Computed values

transition-state theory on optB88-vdW//r2SCAN+rVV10 run on a-HfO₂ with a surface OH coverage of 6.7 per nm², reaction Ru(acac)3 → Ru(acac)2* + acac* (Ru(acac)3 = tris(acetylacetonato)ruthenium), 2.39 nm² cell, gas at 10 Pa (remark: r2SCAN+rVV10 missed its lab check on sticking probabilities; a higher saddle may lie on the way; a lower path may exist; one patch of a glass that a learned potential made; the saddle covers only part of the step; with estimated vibrations) finished: log10(k/s⁻¹) from the adsorbed state at 250 °C = -5.1